First-principles data

| formula | case | method | remark | result |
|---|---|---|---|---|
| trisilylamine adsorbed on a free monolayer of WS2 | coverage 0.72 per nm², intact | r2SCAN+rVV10 | not checked against measurements | energy of adsorption, negative when adsorption is favorable -0.45 eV |
| clean GaN(10-10) with adsorbed N2O | molecular adsorbate, areal density 1.01 nm⁻² | ωB97M-V//r2SCAN+rVV10 | not checked against measurements | energy of adsorption, negative when adsorption is favorable -1.30 eV |
| CH3CHCH2 adsorbed on the Si/Ti-terminated Ti5Si3(0001) surface | - | r2SCAN+rVV10//rev-vdW-DF2 | the same calculation in rev-vdW-DF2 missed its lab check; run without spin, with rev-vdW-DF2's change with spin added; the program warned about an electronic state | Ead (negative = bound) -2.01 eV; formation energy relative to CH4(g) and H2(g) 1.16 eV |
| HCOOH adsorbed on Ir(111) already carrying 2.9 CH2CHCH2 adsorbates per square nanometre | surface cell area 1.03 nm² | optB88-vdW//rev-vdW-DF2 | the same calculation in rev-vdW-DF2 missed its lab check on clean surfaces | Ead (negative = bound) -0.68 eV; E_ads − E_ads(clean surface), positive if weaker 0.07 eV |
| adsorbed SiHCl3 on the silicon-terminated (111) surface of C54-phase TiSi2 already bearing 8.8 bromine adatoms per square nanometer | surface cell area 1.36 nm² | r2SCAN+rVV10//rev-vdW-DF2 | the same calculation in rev-vdW-DF2 missed its lab check on clean surfaces; the surface itself rearranges; the layer has a lower arrangement that the search missed; the search may have missed a lower arrangement of the layer; may include a further rebuilding of the surface; the layer is metastable | Ead (negative = bound) -0.37 eV |
| MoO2(C5H7O2)2 on the Mo(110) surface precovered with 14.3 Zn per nm² | 1.75 nm² cell, acac: acetylacetonate | r2SCAN+rVV10//rev-vdW-DF2 | the same calculation in rev-vdW-DF2 missed its lab check on clean surfaces | Ead (negative = bound) -2.38 eV |
| AlCpI2 adsorbed on Al/Cu-terminated η2-CuAl(001) (axes b < c < a) | - | r2SCAN+rVV10//rev-vdW-DF2 | the same calculation in rev-vdW-DF2 missed its lab check; an adsorbate's ring lies on the surface, and has nearly left its metal | Ead (negative = bound) -2.62 eV; energy of formation from Al(s), CH4(g), HI(g) and H2(g) 1.82 eV |
| XeF2 adsorbed on α-cristobalite SiO2(101) with 4.9 F per nm² | coverage 0.61 per nm², intact | r2SCAN+rVV10 | not checked against measurements | energy of adsorption, negative when adsorption is favorable -0.38 eV |
| SiHMe3 adsorbed on θ-TaN(0001), with a full layer of NH in the places of the next N | molecular adsorbate, areal density 1.12 nm⁻² | rev-vdW-DF2 | not checked against measurements; an idealized termination | energy of adsorption, negative when adsorption is favorable -0.39 eV |
| Ru(chd)(CO)3 adsorbed on Ru(10-15) precovered with 11.8 H per nm² | 1.69 nm² cell, chd: 1,3-cyclohexadiene | RPBE//rev-vdW-DF2 | the same calculation in rev-vdW-DF2 missed its lab check on clean surfaces; an adsorbed state may be short-lived | Ead (negative = bound) 0.65 eV |
| SiH3Cl adsorbed on Ni/Si-terminated NiSi(111) precovered with 1.7 CH2CHCH2 per nm² | 1.16 nm² cell | optB88-vdW//rev-vdW-DF2 | the same calculation in rev-vdW-DF2 missed its lab check on clean surfaces | Ead (negative = bound) -0.44 eV |
| BF3 adsorbed on bare wurtzite-phase ZnO(10-10) | molecular adsorbate, areal density 0.75 nm⁻² | RPBE-D3//r2SCAN+rVV10 | not checked against measurements | energy of adsorption, negative when adsorption is favorable -1.49 eV |
| AlCl3 adsorbed on Al-terminated θ-CuAl2(001) precovered with 2.2 dmap per nm² | 1.83 nm² cell, dmap: 1-dimethylamino-2-propoxide | r2SCAN+rVV10//rev-vdW-DF2 | the same calculation in rev-vdW-DF2 missed its lab check on clean surfaces; the surface itself rearranges; the layer rearranges into a higher form than its reference, and a lower one may exist | Ead (negative = bound) -2.21 eV |
| ZnMe2 adsorbed on bare monoclinic HfO2(-111) | coverage 0.76 per nm², intact | HSE06-D3//r2SCAN+rVV10 | not checked against measurements | energy of adsorption, negative when adsorption is favorable -1.30 eV |
| Si3H8/PtSi(011) (b < a < c setting, Si-terminated) with 6.3 Cl/nm² preadsorbed | surface cell area 1.58 nm² | optB88-vdW//rev-vdW-DF2 | the same calculation in rev-vdW-DF2 missed its lab check on clean surfaces | Ead (negative = bound) -0.52 eV; E_ads − E_ads(clean surface), positive if weaker 0.07 eV |
| Co(EtCp)2 adsorbed on Si-terminated CoSi2(111) precovered with 4.7 I per nm² | surface cell area 1.49 nm² | r2SCAN+rVV10//rev-vdW-DF2 | the same calculation in rev-vdW-DF2 missed its lab check on clean surfaces; includes a transfer of charge that depends on the cell, and is probably overstated | Ead (negative = bound) -1.40 eV; E_ads − E_ads(clean surface), positive if weaker 0.56 eV |
| Al(CH3)3 on acac-precovered Rh(111) (1.9 acac/nm²) | 1.57 nm² cell, acac: acetylacetonate | r2SCAN+rVV10//rev-vdW-DF2 | the same calculation in rev-vdW-DF2 missed its lab check on clean surfaces; an adsorbed state may be short-lived; the slab's lower magnetic state isn't used | Ead (negative = bound) -2.29 eV |
| SiH4* on Si-terminated NbSi2(10-12) precovered by CH3O* at 7.8 nm⁻² | surface cell area 1.53 nm² | rev-vdW-DF2 | this method missed its lab check on clean surfaces; the surface itself rearranges; an adsorbed state may be short-lived; it may split as it lands | Ead (negative = bound) -0.18 eV |
| Ni(CO)4 adsorbed on Si-terminated NiSi2(111) precovered with 2.6 N(CH3)2 per nm² | 1.15 nm² cell | optB88-vdW//rev-vdW-DF2 | the same calculation in rev-vdW-DF2 missed its lab check on clean surfaces; an adsorbed state may be short-lived | Ead (negative = bound) -0.78 eV; E_ads − E_ads(clean surface), positive if weaker -0.28 eV |
| CH3CCH adsorbed on the Al/Ru-terminated RuAl(110) surface | - | r2SCAN+rVV10//rev-vdW-DF2 | the same calculation in rev-vdW-DF2 missed its lab check; the slab's lower magnetic state isn't used | Ead (negative = bound) -3.35 eV; formation energy relative to CH4(g) and H2(g) 1.96 eV |
| EtSH adsorbed on β-Si3N4(0001) with 6.0 Si-H and 6.0 NH per nm² | molecular adsorbate, areal density 0.67 nm⁻² | RPBE-D3//r2SCAN+rVV10 | not checked against measurements | energy of adsorption, negative when adsorption is favorable -0.48 eV |
| TaBr5 on Si-terminated TaSi2(10-12) with 13.8 H atoms per nm² preadsorbed | surface cell area 1.53 nm² | RPBE//rev-vdW-DF2 | the same calculation in rev-vdW-DF2 missed its lab check on clean surfaces; it may split as it lands | Ead (negative = bound) 0.24 eV |
| HNMe2 adsorbed on Cu(100), with half a layer of Cl in fourfold hollows (c(2×2)) | molecular adsorbate, areal density 0.99 nm⁻² | r2SCAN+rVV10 | not checked against measurements | energy of adsorption, negative when adsorption is favorable -0.32 eV |
| aniline adsorbed on bare anatase TiO2(001) | coverage 0.78 per nm², intact | rev-vdW-DF2//r2SCAN+rVV10 | the real surface's reconstruction is left out; the surface is metastable, as it has a lower form; a bond of the surface opens | energy of adsorption, negative when adsorption is favorable -1.72 eV |
| MoF6 at the clean hexagonal La2O3(0001) surface | molecular adsorbate, areal density 0.83 nm⁻² | HSE06-D3//r2SCAN+rVV10 | not checked against measurements; partly dissociated, with a bond stretched by over 18%; at best metastable, as a reacted form is lower in r2SCAN+rVV10; a bond of the surface opens | energy of adsorption, negative when adsorption is favorable -3.13 eV |
| ZnEt2 adsorbed on fluorinated rutile GeO2(110), with 5.6 terminal F and 5.6 bridging F per nm² | molecular adsorbate, areal density 0.93 nm⁻² | RPBE-D3//r2SCAN+rVV10 | not checked against measurements; the gap nearly closes, so it's sensitive to the cell and method; depends on the slab's thickness | energy of adsorption, negative when adsorption is favorable -0.84 eV |
| CF2/m-ZrO2(001) (clean surface) | molecular adsorbate, areal density 0.93 nm⁻² | RPBE-D3//r2SCAN+rVV10 | not checked against measurements; the surface is metastable, as it has a lower form; at best metastable, as a reacted form is lower in r2SCAN+rVV10; a bond of the surface opens | energy of adsorption, negative when adsorption is favorable -0.54 eV |
| SiH3(NiPr2) adsorbed on bare Cu2O(111) | coverage 0.81 per nm², intact | RPBE-D3//r2SCAN+rVV10 | not checked against measurements; at best metastable, as a reacted form is lower in r2SCAN+rVV10 | energy of adsorption, negative when adsorption is favorable -1.54 eV |
| SiH2Cl2 adsorbed on AlN(10-10), with one F on each top Al and one H on each top N | molecular adsorbate, areal density 1.08 nm⁻² | r2SCAN+rVV10 | not checked against measurements; at best metastable, as a reacted form is lower in r2SCAN+rVV10 | energy of adsorption, negative when adsorption is favorable -0.50 eV |
| PH3 adsorbed on bare IrO2(110) | coverage 0.83 per nm², intact | r2SCAN+rVV10 | this method missed its lab check; the thin slab distorts; at best metastable, as a reacted form is lower in r2SCAN+rVV10 | energy of adsorption, negative when adsorption is favorable -2.69 eV |
| atomic Cl adsorbed on Al/Co-terminated CoAl(110) precovered with 6.6 CH3 per nm² | 0.91 nm² cell | r2SCAN+rVV10//rev-vdW-DF2 | the same calculation in rev-vdW-DF2 missed its lab check on clean surfaces; the slab's lower magnetic state isn't used | Ead (negative = bound) -3.18 eV; E_ads − E_ads(clean surface), positive if weaker 0.81 eV |
| atomic F on Al–Ir-terminated IrAl(110) in the presence of 11.7 preadsorbed F per nm² | surface cell area 1.02 nm² | RPBE//rev-vdW-DF2 | the same calculation in rev-vdW-DF2 missed its lab check on clean surfaces; the surface itself rearranges; the layer rearranges into a lower form than its reference; an adsorbed state may be short-lived; the layer has a lower arrangement that the search missed; may include a further rebuilding of the surface | Ead (negative = bound) -3.84 eV; E_ads − E_ads(clean surface), positive if weaker 0.27 eV |